Computed values

With rVV10, we obtain for As2OSeS (P1) (under biaxial strain of -1.6% in the (010) plane) an energy relative to the unstrained cell of 1.106 meV/atom and a mean in-plane stress, positive in tension of -0.520 GPa.
With PET-OMat-S (machine-learned potential), we obtain for Rb$_{2}$PtSe$_{2}$ (#71) (+3.6% biaxial strain in the (100) plane, other dimensions held) an energy relative to the unstrained cell of 11.98 meV/atom and a mean in-plane stress, positive in tension of 1.608 GPa.
With LAK, we obtain for ordered Ga$_{0.5}$Al$_{0.5}$BN$_{2}$ (#6) (-1.5% biaxial strain in the (010) plane) an energy relative to the unstrained cell of 8.916 meV/atom and a mean in-plane stress, positive in tension of -10.62 GPa.
Calculations on Li3TaO4 (C2/m) (+1% biaxial strain in the (001) plane) with MACE-MPA-0 (machine-learned potential) yield an energy relative to the unstrained cell of 1.215 meV/atom and a mean in-plane stress, positive in tension of 1.956 GPa.